{"compound": "CsO₂F₂", "space_group": "C2/m", "method": "GGA-PBEsol", "mean atomic volume [Å³ per atom]": 25.7}
{"compound": "CaLa₂SiN", "space_group": "P4/mmm", "method": "r²SCAN", "mean atomic volume [Å³ per atom]": 24.1}
{"compound": "MgCu₅", "space_group": "Cmmm", "method": "HSE", "mean atomic volume [Å³ per atom]": 13.0}
{"compound": "Cd2HgS2Te", "space_group": "Cm", "method": "r²SCAN", "mean atomic volume [Å³ per atom]": 28.5}
{"compound": "PtSiP2", "space_group": "P-4m2", "method": "LDA", "mean atomic volume [Å³ per atom]": 17.8}
{"compound": "RuPtNiAl3", "space_group": "P4mm", "method": "GGA-PBEsol", "mean atomic volume [Å³ per atom]": 13.1}
{"compound": "MgZr2In", "space_group": "Fm-3m", "method": "r²SCAN", "mean atomic volume [Å³ per atom]": 21.8}
{"compound": "ordered MgSe₀.₂₅Te₀.₇₅", "space_group": "I4̄2m", "system": "-1.6% biaxial strain in the (001) plane", "method": "r²SCAN", "mean atomic volume [Å³ per atom]": 31.4}